Simulation summary

compound, symmetry, case, functional, remark, result
Ir4 Sb3 Sn1 Sr2, No. 115, "neutral vacant Sb site (4-fold site), 30-atom supercell", DFT (PBEsol), -, density of states within about 0.4 eV of the Fermi level 0.616 states/eV per atom
Au2 Ge2 Mg1 Sr1(11-20) surface, No. 164, 8.9 Å thin film, HSE06 hybrid DFT, doubtful: it includes the strain energy of another functional's geometry, surface energy 0.84 J/m2
MgPd6Zn5, Cmmm, "neutral Mg-on-Zn antisite (site 3 of 3), 36-atom cell", WC, -, density of states within about 0.4 eV of the Fermi level 0.259 states/eV per atom
Mo3Cu4Al4, Cm, "Au substituting for Cu (site 4 of 4), 1 in 12", r2SCAN meta-GGA, -, density of states within about 0.4 eV of the Fermi level 0.489 states/eV per atom
HfTiGe4, Amm2, "(010) surface, 3.7 Å film", DFT (PBEsol), -, work function 4.38 eV
Ag1 Sc1 Zn2, No. 216, "neutral vacant Sc site, 32-atom supercell", DFT (PBEsol), -, density of states within about 0.4 eV of the Fermi level 0.431 states/eV per atom
C4 Mo1 Si1 W2(11-20) surface, No. 156, 6.2 Å thin film, DFT-LDA, "doubtful: the cells may differ in a second way, such as a distortion that only some of them made, so their differences needn't come from the stated change", density of states within about 0.2 eV of the Fermi level 0.346 states/eV per atom
Sr4GeS5, I4, "neutral S vacancy (6-fold site), 40-atom cell, from the pure elements", HSE06 hybrid DFT, -, defect formation energy 4.21 eV